First-principles data

Compound & Space group & Case & Method & Remark & Result \\
\hline
Au$_2$InSn & P4/mmm, no. 123 & - & HSE & doubtful & average Fermi velocity 11.01 10⁵ m/s \\
InPb2 & I4/mmm & - & vdW-DF3-opt1 & doubtful & average Fermi velocity 11.04 10⁵ m/s \\
NiAs-type ScTe & P63/mmc & -0.8% uniaxial strain along [11-20] & MS1 & doubtful & average Fermi velocity 3.296 10⁵ m/s \\
anti-CdI2-type Ta$_2$C & - & [1$\bar{1}$00]–[0001] shear strain: +2.25% & LDA & - & average Fermi velocity 3.975 10⁵ m/s; strain energy E$_s$ 2.607 meV per atom; shear stress component 2.567 GPa \\
ZrTlAl2 & P4/mmm & - & HSEsol+SOC & doubtful & average Fermi velocity 6.194 10⁵ m/s \\
hcp Ti & - & [0001]–[11$\bar{2}$0] shear strain: +2.25% & SG4 & - & average Fermi velocity 2.588 10⁵ m/s; strain energy E$_s$ 1.230 meV per atom; shear stress component 0.998 GPa \\
Hf2ReRh & P4/mmm & - & rSCAN & doubtful & average Fermi velocity 4.875 10⁵ m/s \\
Al & P6/mmm, no. 191 & - & rSCAN & doubtful & average Fermi velocity 14.38 10⁵ m/s \\